DFT results

h-BN, interstitial iron atom by DD-RSH-CAM (remark: a lower state may be missing; this method missed its lab check on levels) => 300 K emission peak width (FWHM) for capture of a CBM electron by the +2 charge state 0.59 eV
InAl7N8 (space group Cm), Hf on Al's site, an ordered alloy, on the 4b site with 4 N neighbours at a mean 1.89 Å by DD-RSH-CAM (remark: a lower state may be missing; this method missed its lab check on levels) => spectral width of the emission at T = 300 K (h⁺ capture, initial q = 0) 0.66 eV
monoclinic ZrO2 (space group P21/c), vanadium (V, which isn't a vacancy) on Zr's site by HSE06 hybrid DFT (remark: this method missed its lab check on levels) => 300 K emission peak width (FWHM) for capture of a CBM electron by the 0 charge state 0.78 eV
3C-SiC (space group F4̄3m, no. 216), carbon-site beryllium by HSE06 hybrid DFT (remark: a charge may not be stable) => spectral width of the emission at T = 300 K (h⁺ capture, initial q = 0) 0.45 eV
rutile TiO2 (space group P42/mnm), W on Ti's site by DD-RSH-CAM => spectral width of the emission at T = 300 K (h⁺ capture, initial q = +1) 0.76 eV
orthorhombic hafnium zirconium oxide (HfZrO₄) (space group Cmmm, no. 65), interstitial aluminum atom by DD-RSH-CAM (remark: a lower state may be missing; this method missed its lab check on levels) => spectral width of the emission at T = 300 K (h⁺ capture, initial q = +2) 0.69 eV
monoclinic scandium aluminum nitride (ScAl₇N₈) (space group Cm, no. 8), scandium-site ruthenium, alloy with an ordered atomic arrangement by HSE06 hybrid DFT => spectral width of the emission at T = 300 K (h⁺ capture, initial q = 0) 0.61 eV